Computed values

Crystal & Symmetry & Method & Permittivity at 633 nm (ε1) & Permittivity at 633 nm (ε2) \\
\hline
hexagonal Nb$_5$Si$_3$B & P6$_3$/mcm & r2SCAN meta-GGA & 0.80 & 22 \\
SrCoZn3 & Pm-3m & r2SCAN meta-GGA & -2.7 & 18 \\
SrRh4Sn6 & I-42m & r2SCAN meta-GGA & 18 & 24 \\
tetragonal Ta$_5$Sn$_2$Si & I4/mcm & r2SCAN meta-GGA & 3.6 & 23 \\
Ca2Co2RhIr2B4 & Fmmm & r2SCAN meta-GGA & 1.1 & 14 \\
orthorhombic Ba$_2$CuS$_3$ & Immm & r2SCAN+rVV10 & 6.1 & 1.3 \\
monoclinic Y$_6$P$_2$Te$_3$Se & C2/m & r2SCAN+rVV10 & 2.4 & 5.3 \\
tetragonal AcMg$_6$In$_2$ & P4/mmm & r2SCAN meta-GGA & -19 & 25 \\
orthorhombic ScZr$_2$Ru & Immm & r2SCAN meta-GGA & 3.9 & 25 \\
tetragonal LaRh$_2$In$_2$ & P4/nmm & r2SCAN meta-GGA & -2.7 & 21 \\
tetragonal Ti$_2$Pd$_2$Cu$_2$GaAl & P-4m2 & r2SCAN meta-GGA & 3.1 & 15 \\
monoclinic Ru$_4$Rh$_3$Pt$_2$ & C2/m & r2SCAN meta-GGA & -34 & 40 \\
monoclinic Sr$_3$Cu$_2$P$_4$ & C2/m & r2SCAN meta-GGA & 7.1 & 9.5 \\
rhombohedral AgBiTe$_2$ & R-3m & r2SCAN+rVV10 & 12 & 92 \\
cubic Ti$_6$Pd$_7$Al$_{16}$ & Fm-3m & r2SCAN meta-GGA & 2.7 & 26 \\
hcp Ru & - & r2SCAN meta-GGA & 10 & 59 \\
hexagonal Ca$_5$InAl$_5$ & P-6m2 & r2SCAN meta-GGA & -3.6 & 17 \\
tetragonal Pd$_4$Ag$_3$Zn & I4/mmm & r2SCAN meta-GGA & -7.2 & 19 \\
LaScAgAl & F-43m & r2SCAN meta-GGA & -1.3 & 13 \\
cubic Lu$_3$Os$_4$Si$_{13}$ & Pm-3n & r2SCAN meta-GGA & 18 & 19 \\
CaLaPd4Ga2 & P-6m2 & r2SCAN meta-GGA & -5.1 & 8.2 \\
tetragonal Pt$_6$CuIn & P4/mmm & r2SCAN meta-GGA & -11 & 23 \\
orthorhombic Y$_2$ScCu$_4$Ge$_2$Si$_2$ & Immm & r2SCAN meta-GGA & 6.2 & 21 \\
tetragonal Sr$_2$MgAu$_2$ & P4/mbm & r2SCAN meta-GGA & -11 & 13 \\